{"compound": "amorphous phase of MgSiO3", "system": "one H2 molecule, at the bottleneck of one simulation cell, within a ring of 2 Mg, 3 Si and 5 O, centered 1.98 Å from the nearest atom of the unperturbed glass, shortest contact H···O 1.96 Å", "method": "r2SCAN+rVV10", "remark": "not checked against measurements; a learned potential made the glass; bonds of the glass change", "permeation activation energy E_P (maximum along the most favorable pathway through the glass, measured from the free gas) [eV]": 0.96, "diffusion activation energy E_D (maximum along the most favourable pathway through the glass, measured from the most stable site) [eV]": 1.05, "zero-point energy (ZPE) correction to the energy barrier for permeation [eV]": 0.17}